Calculated properties

ligand exchange reaction [Cr(H₂O)₆]³⁺ + C₃H₃N₂⁻ → [Cr(C₃H₄N₂)(OH)(H₂O)₄]²⁺ + H₂O in water, ligand, in any protonation state: pyrazole
functional: r2SCAN-D4/SMD//B3LYP-D4 with no outer waters
remark: the same calculation in ωB97M-V/SMD missed its lab check; the method's mean absolute error on like measurements is 8.8 log units
log10 of the binding constant at 25 °C: 29.2

conversion of [Hg(H₂O)₆]²⁺ to [Hg(C₂H₈N₂)(H₂O)₃]²⁺ in water with uptake of one C₂H₈N₂ and loss of 3 H₂O, ligand, in any protonation state: ethylenediamine
functional: DLPNO-CCSD(T)/CBS//B3LYP-D4 plus ωB97M-V/SMD solvation with no outer waters
remark: the same calculation in ωB97M-V/SMD missed its lab check; the method's mean absolute error on like measurements is 9.5 log units
log10 of the binding constant at 25 °C: 20.0

the aqueous equilibrium [MnCl(H2O)5]⁺ + Cl⁻ ⇌ [MnCl2(H2O)4] + H2O
functional: PBE0-D3(BJ)/SMD//B3LYP-D4 with no outer waters
remark: the same calculation in ωB97M-V/SMD missed its lab check; the method's mean absolute error on like measurements is 8.8 log units
log10 of the binding constant at 25 °C: 6.2

[Co(C₃H₄N₂)(H₂O)₅]²⁺ + C₃H₄N₂ ⇌ [Co(C₃H₄N₂)₂(H₂O)₄]²⁺ + H₂O in water, ligand, in any protonation state: imidazole
functional: r2SCAN-D4/SMD//B3LYP-D4 with no outer waters
remark: the same calculation in ωB97M-V/SMD missed its lab check; the method's mean absolute error on like measurements is 8.8 log units
log10 of the binding constant at 25 °C: 3.7

[Pt(NH₃)(H₂O)₃]²⁺ + NH₃ ⇌ [Pt(NH₃)₂(H₂O)₂]²⁺ + H₂O in water
functional: PBE0-D3(BJ)/SMD//B3LYP-D4 with 12 explicit outer waters
remark: the same calculation in ωB97M-V/SMD missed its lab check; the method's mean absolute error on like measurements is 2.2 log units
log10 of the binding constant at 25 °C: 11.7

the aqueous equilibrium [Bi(NH3)4(H2O)4]³⁺ + NH3 ⇌ [Bi(NH3)5(H2O)3]³⁺ + H2O
functional: PBE0-D3(BJ)/SMD//B3LYP-D4 with 12 explicit outer waters
remark: the same calculation in ωB97M-V/SMD missed its lab check; the method's mean absolute error on like measurements is 2.2 log units
log10 of the binding constant at 25 °C: -0.2

complex formation in water (C₂H₄NO₂⁻ + [Co(H₂O)₆]³⁺ ⇌ [Co(C₂H₄NO₂)(H₂O)₄]²⁺ + 2 H₂O), ligand, in any protonation state: glycinate
functional: ωB97M-V/C-PCM//B3LYP-D4 with no outer waters
remark: the same calculation in ωB97M-V/SMD missed its lab check
log10 of the binding constant at 25 °C: 41.6

ligand exchange reaction [Ga(H₂O)₆]³⁺ + HS⁻ → [Ga(HS)(H₂O)₅]²⁺ + H₂O in water, ligand, in any protonation state: sulfide
functional: ωB97M-V/SMD//B3LYP-D4 with no outer waters
remark: this method missed its lab check; the method's mean absolute error on like measurements is 8.1 log units
log10 of the binding constant at 25 °C: 17.8
standard Gibbs energy of reaction at 25 °C: -101.5 kJ/mol

[Sn(H₂O)₅]²⁺(aq) + NH₃(aq) ⇌ [Sn(NH₃)(H₂O)₅]²⁺(aq)
functional: ωB97M-V/SMD//B3LYP-D4 with 12 explicit outer waters
remark: this method missed its lab check; the method's mean absolute error on like measurements is 1.8 log units
log10 of the binding constant at 25 °C: 0.5
standard Gibbs energy of reaction at 25 °C: -2.8 kJ/mol

the aqueous equilibrium [Ga(H2O)6]³⁺ + CH3O3S⁻ ⇌ [Ga(CH3O3S)(H2O)5]²⁺ + H2O, ligand, in any protonation state: methanesulfonate
functional: ωB97M-V/C-PCM//B3LYP-D4 with no outer waters
remark: the same calculation in ωB97M-V/SMD missed its lab check
log10 of the binding constant at 25 °C: 11.6

ligand-exchange reaction [Cu(C₂H₃N₃)(H₂O)₂]⁺ + C₂H₃N₃ → [Cu(C₂H₃N₃)₂]⁺ + 2 H₂O in aqueous solution, ligand, in any protonation state: 1,2,4-triazole
functional: ωB97M-V/C-PCM//B3LYP-D4 with no outer waters
remark: the same calculation in ωB97M-V/SMD missed its lab check
log10 of the binding constant at 25 °C: 5.0

ligand exchange reaction [Al(H₂O)₆]³⁺ + C₇H₅O₂⁻ → [Al(C₇H₅O₂)(H₂O)₅]²⁺ + H₂O in water, ligand, in any protonation state: benzoate
functional: PBE0-D3(BJ)/SMD//B3LYP-D4 with no outer waters
remark: the same calculation in ωB97M-V/SMD missed its lab check; the method's mean absolute error on like measurements is 8.8 log units
log10 of the binding constant at 25 °C: 13.7

solution-phase equilibrium CH₂N₅⁻ + [Pd(H₂O)₄]²⁺ ⇌ [Pd(CH₃N₅)(OH)(H₂O)₂]⁺ + H₂O (solvent: water), ligand, in any protonation state: 5-aminotetrazolate
functional: PBE0-D3(BJ)/SMD//B3LYP-D4 with no outer waters
remark: the same calculation in ωB97M-V/SMD missed its lab check; the method's mean absolute error on like measurements is 8.8 log units
log10 of the binding constant at 25 °C: 21.2

solution-phase equilibrium C₂H₂N₃⁻ + [Zn(H₂O)₆]²⁺ ⇌ [Zn(C₂H₂N₃)(H₂O)₅]⁺ + H₂O (solvent: water), ligand, in any protonation state: 1,2,4-triazole
functional: r2SCAN-D4/SMD//B3LYP-D4 with 12 explicit outer waters
remark: the same calculation in ωB97M-V/SMD missed its lab check; the method's mean absolute error on like measurements is 1.9 log units
log10 of the binding constant at 25 °C: 5.2

ligand exchange reaction [Ce(H₂O)₈]³⁺ + H₂PO₄⁻ → [Ce(H₂PO₄)(H₂O)₇]²⁺ + H₂O in water, ligand, in any protonation state: phosphate
functional: ωB97M-V/SMD//B3LYP-D4 with 12 explicit outer waters
remark: this method missed its lab check; the method's mean absolute error on like measurements is 1.8 log units
log10 of the binding constant at 25 °C: 1.8
standard Gibbs energy of reaction at 25 °C: -10.3 kJ/mol

the aqueous equilibrium [Ce(H2O)8]³⁺ + C2H3O2⁻ ⇌ [Ce(C2H3O2)(H2O)7]²⁺ + H2O, ligand, in any protonation state: acetate
functional: ωB97M-V/C-PCM//B3LYP-D4 with no outer waters
remark: the same calculation in ωB97M-V/SMD missed its lab check
log10 of the binding constant at 25 °C: 16.6

conversion of [Sr(H₂O)₉]²⁺ to [Sr(NH₂OH)(H₂O)₇]²⁺ in water with uptake of one NH₂OH and loss of 2 H₂O, ligand, in any protonation state: hydroxylamine
functional: ωB97M-V/SMD//B3LYP-D4 with no outer waters
remark: this method missed its lab check; the method's mean absolute error on like measurements is 8.1 log units
log10 of the binding constant at 25 °C: -0.5
standard Gibbs energy of reaction at 25 °C: 3.1 kJ/mol

[Cr(H₂O)₆]³⁺ + NH₂OH ⇌ [Cr(NH₂OH)(H₂O)₅]³⁺ + H₂O in water, ligand, in any protonation state: hydroxylamine
functional: LC-ωPBE-D3(BJ)/SMD//B3LYP-D4 with no outer waters
remark: the same calculation in ωB97M-V/SMD missed its lab check; the method's mean absolute error on like measurements is 8.8 log units
log10 of the binding constant at 25 °C: 7.7

aqueous-phase conversion of [Al(H₂O)₆]³⁺ to [Al(C₇H₃NO₄)(H₂O)₃]⁺ by uptake of C₇H₃NO₄²⁻ and loss of 3 H₂O, ligand, in any protonation state: dipicolinate
functional: ωB97M-V/SMD//B3LYP-D4 with 12 explicit outer waters
remark: this method missed its lab check; the method's mean absolute error on like measurements is 1.8 log units; a structure keeps a stray imaginary mode
log10 of the binding constant at 25 °C: 11.4
standard Gibbs energy of reaction at 25 °C: -65.2 kJ/mol

complexation reaction [Sn(H₂O)₅]²⁺ + F⁻ → [SnF(H₂O)₃]⁺ + 2 H₂O in water
functional: ωB97M-V/SMD//B3LYP-D4 with 12 explicit outer waters plus a DLPNO-CCSD(T) correction found without them
remark: the same calculation in ωB97M-V/SMD missed its lab check; the method's mean absolute error on like measurements is 2.3 log units
log10 of the binding constant at 25 °C: 7.3

ligand exchange reaction [Co(H₂O)₆]³⁺ + C₂H₂N₃⁻ → [Co(C₂H₃N₃)(OH)(H₂O)₄]²⁺ + H₂O in water, ligand, in any protonation state: 1,2,4-triazole
functional: PBE0-D3(BJ)/SMD//B3LYP-D4 with 12 explicit outer waters
remark: the same calculation in ωB97M-V/SMD missed its lab check; the method's mean absolute error on like measurements is 2.2 log units
log10 of the binding constant at 25 °C: 13.7

[Ru(H₂O)₆]³⁺ + C₇H₆N₂ ⇌ [Ru(C₇H₆N₂)(H₂O)₅]³⁺ + H₂O in water, ligand, in any protonation state: benzimidazole
functional: ωB97M-V/C-PCM//B3LYP-D4 with no outer waters
remark: the same calculation in ωB97M-V/SMD missed its lab check
log10 of the binding constant at 25 °C: 14.7

solution-phase equilibrium H₃SiO₄⁻ + [Mn(H₂O)₆]²⁺ ⇌ [Mn(H₃SiO₄)(H₂O)₅]⁺ + H₂O (solvent: water), ligand, in any protonation state: silicate
functional: ωB97M-V/SMD//B3LYP-D4 with 12 explicit outer waters
remark: this method missed its lab check; the method's mean absolute error on like measurements is 1.8 log units
log10 of the binding constant at 25 °C: 2.1
standard Gibbs energy of reaction at 25 °C: -12.0 kJ/mol

the aqueous equilibrium [Al(SO4)(H2O)5]⁺ + SO4²⁻ ⇌ [Al(SO4)2(H2O)4]⁻ + H2O, ligand, in any protonation state: sulfate
functional: ωB97M-V/SMD//B3LYP-D4 with 12 explicit outer waters
remark: this method missed its lab check; the method's mean absolute error on like measurements is 1.8 log units
log10 of the binding constant at 25 °C: 1.7
standard Gibbs energy of reaction at 25 °C: -9.9 kJ/mol